Simulation summary

elementary step Mo((CH3)3CN)2Cl2* → Mo(CH3C(CH2)(CH3)N)((CH3)3CN)Cl2* + H* on an Si-precovered (11.4 nm⁻²) Mo(110) slab, slab area 1.75 × 10⁻¹⁴ cm² per cell / rev-vdW-DF2 (remark: the surface itself rearranges) / length of the breaking C-H bond in the transition state: 1.42 Å / magnitude of the TS imaginary frequency with the slab atoms held fixed: 1244 cm^-1 / transition-state net Bader charge of the adsorbate: -2.41 e / ZPE correction to the forward barrier: -0.17 eV
dissociation of adsorbed CH2C(O)CHCHCHC into adsorbed CH2C(O)CCHCHC and H on Pt(111) / rev-vdW-DF2 / length of the breaking C-H bond in the transition state: 1.62 Å / magnitude of the TS imaginary frequency with the slab atoms held fixed: 818 cm^-1 / transition-state net Bader charge of the adsorbate: -0.19 e / ZPE correction to the forward barrier: -0.20 eV
surface reaction CH3CN(ads) → CH2CN(ads) + H(ads) on CoAl(110) (Al/Co termination, Al precoverage 14.3 nm⁻²), slab area 0.91 × 10⁻¹⁴ cm² per cell / rev-vdW-DF2 / length of the breaking C-H bond in the transition state: 1.59 Å / magnitude of the TS imaginary frequency with the slab atoms held fixed: 1055 cm^-1 / transition-state net Bader charge of the adsorbate: -2.90 e / ZPE correction to the forward barrier: -0.19 eV
reaction Ir(CH2CHCHCH2)(Cp)* → Ir(cyclo[CCHCHCHCH])(CH2CHCHCH2)* + H* on Ir(211) precovered with 1.6 (Cp) per nm², slab area 1.82 × 10⁻¹⁴ cm² per cell / rev-vdW-DF2 (remark: the barrier may be too high, as the path starts above the reactants' lowest state) / length of the breaking C-H bond in the transition state: 1.50 Å / magnitude of the TS imaginary frequency with the slab atoms held fixed: 830 cm^-1 / transition-state net Bader charge of the adsorbate: -0.45 e / ZPE correction to the forward barrier: -0.20 eV
the reaction cyclo[CCHCH2CH2CHCHCHCH]* → cyclo[CCHCH2CHCHCHCHCH]* + H* on Al/Cu-terminated θ-CuAl2(101) / rev-vdW-DF2 (remark: the barrier may be too low, as DFT didn't follow the whole path) / length of the breaking C-H bond in the transition state: 1.73 Å / magnitude of the TS imaginary frequency with the slab atoms held fixed: 519 cm^-1 / transition-state net Bader charge of the adsorbate: -1.83 e / ZPE correction to the forward barrier: -0.18 eV
reaction Hf(CH3O)(MeCp)2(CH3)* → Hf(CH3O)(MeCp)2(CH2)* + H* on Si-terminated HfSi(210) (axes b < c < a) / rev-vdW-DF2 / length of the breaking C-H bond in the transition state: 1.77 Å / magnitude of the TS imaginary frequency with the slab atoms held fixed: 1023 cm^-1 / transition-state net Bader charge of the adsorbate: -0.68 e / ZPE correction to the forward barrier: -0.19 eV